Q: What does optB88-vdW//rev-vdW-DF2 give for the reaction SiH3CH3* → SiH2CH3* + H* on Si-terminated IrSi(011) (axes b < a < c) precovered with 4.4 PF3 per nm² (1.57 nm² cell) (remark: the same calculation in rev-vdW-DF2 missed its lab check on clean surfaces' barriers; any barrier to entering the layer is left out)?
A: The energy of the transition state relative to the gas-phase reactant is -0.10 eV.

Task: estimate the HSE06-D3(BJ) on r²SCAN+rVV10 geometries result for a bilayer of α-In2Se3-type In2S3 (fourfold side up) on α-In2Se3-type In2S3 (fourfold side down) midway between AbBcA BaCcB and AbBcA CbAaC stacking (at +4% biaxial strain, sites lettered from the bottom, anions in capitals) (remark: not checked against measurements; sensitive to the layer spacing, which this method didn't relax).
Answer: energy relative to AbBcA BaCcB stacking 39.87 meV per unit cell

Task: estimate the r2SCAN meta-GGA result for a Ga atom (bonded to 4 O; 2.77 Å from the defect) at interstitial H (charge -1; as H on metal; nearest metals In at 1.9 Å, In at 2.2 Å, Ga at 2.8 Å, Zn at 2.9 Å and In at 2.9 Å) in amorphous In-Ga-Zn-O (In:Ga:Zn = 3:1:1) (remark: not checked against measurements; a learned potential made the glass; usually not the lowest form at this charge; without the cell's charged background, about 0.2 eV higher per unit of positive charge; with the core hole its sign may differ).
Answer: initial-state Ga 1s binding-energy shift (relative to its element's mean in the defect-free film) 0.22 eV and initial-state Ga 1s binding-energy shift (relative to the same atom without the defect) -0.03 eV

Q: What does r²SCAN+rVV10 give for the band of the rock of NH2 bonded to Al (2 modes per cell) at the reacting site before the step N-H* + Hf(NEtMe)4 → N-Hf(NEtMe)3* + HNEtMe on AlN(10-10), with one NH2 on each top Al and one H on each top N (0.9 nm² cell) (remark: less sure, as it couples to atoms that were held)?
A: The share of the named motion in the band is 68 %.

Q: What does PBEsol on HSE06 geometries give for Tc on Zn's site in wurtzite ZnO (P63mc) (charge +1, spin 2, about Cs symmetry, nucleus: Zn with 4 O at 1.95 to 2.01 Å, 3.06 Å from the atom with the most spin)?
A: The quadrupole coupling eQVzz/h of ⁶⁷Zn is 17.2 MHz and the net spin on the atom (in its Voronoi cell) is 0.011 electrons.

Q: What does LAK on r²SCAN geometries give for a Zn atom (bonded to 4 O; 3.94 Å from the defect) at an O vacancy (charge +2; the missing O was bonded to 4 Zn; nearest metals Zn at 1.9 Å, Zn at 1.9 Å, Zn at 2.1 Å, Zn at 2.3 Å and Zn at 3.4 Å) in amorphous ternary oxide containing indium and zinc in a mole ratio of 1 to 5 (remark: such values missed their lab check; a learned potential made the glass; includes a lasting rearrangement of the glass)?
A: The quadrupole coupling C_Q of ⁶⁷Zn is 25.4 MHz.

Task: estimate the r²SCAN on HSE06 geometries result for the v_O–Ba_Hf center in monoclinic hafnia (charge -1, spin 1/2, on the O site with 3 Hf at a mean 2.08 Å, about C1 symmetry, nucleus: O with 4 Hf at 2.14 to 2.29 Å, 2.14 Å from the atom with the most spin).
Answer: quadrupole coupling eQVzz/h of ¹⁷O -0.88 MHz and net spin on the atom (in its Voronoi cell) 0.019 electrons

Task: estimate the HSE06 on r²SCAN geometries result for an O atom (bonded to 1 Ga and 2 Zn; 3.01 Å from the defect) (the lower in coupling of 2 such) at an O vacancy holding one H (charge -1; as H on metal; the missing O was bonded to 1 Ga and 2 Zn; nearest metals Ga at 1.8 Å, Zn at 1.9 Å, Zn at 2.5 Å, Ga at 2.9 Å and Zn at 3.4 Å) in amorphous In-Ga-Zn-O (In:Ga:Zn = 1:3:6) (remark: such values missed their lab check; a learned potential made the glass; it may ionize in a larger cell; metals trap two of the electrons, and in HSE06 such forms are almost never as stable as charge +1).
Answer: quadrupole coupling C_Q of ¹⁷O -4.03 MHz